formula	space group	case	theory	remark	isotropic HFCC of ⁸⁹Y [MHz]	Y-89 axial HFCC b (A∥ = a<sub>iso</sub> + 2b) [MHz]
cubic Y2O3	Ia-3	vacancy of O next to a vacancy of O, charge -1, spin 1/2, about C2 symmetry, nucleus: Y with 4 O at 2.31 to 2.34 Å, with the most spin	r2SCAN on HSE06 geometries	hardly checked against measurements for such a metal; the orbital term is left out, and may be large; the isotropic part lacks core polarization	-31.6	-3.95